Computed values

According to HSE06-D3(BJ)//r2SCAN+rVV10, the etch step (*O)2SiF2 + H2O(g) + H2O(g) → (*O)SiF2(OH) + *OH + H2O(g) (H2O breaking the Si-O back bond, with a second H2O as the proton's relay; once the site has reacted with 1 HF) on hydroxylated (101) face of α-cristobalite (SiO2) bearing 4.9 Q³ silanols per nm² (1.63 nm² cell) (remark: the saddle covers only a later part of the step; the saddle covers only part of the step) has a theoretical thin-slab band gap including surface states at the transition state of 7.60 eV.
According to r2SCAN+rVV10, the etch step (*Si)SiCl3 + HCl(g) → *SiH + SiCl4(g) (HCl breaking the last Si-Si back bond; once the site has reacted with 2 HCl) on H-terminated Si(110) (one H per surface Si atom) (1.25 nm² cell) (remark: its k-points omit Γ, so the gap may be too wide) has a theoretical E_gap (thin slab, incl. surface states, before reaction) of 1.67 eV.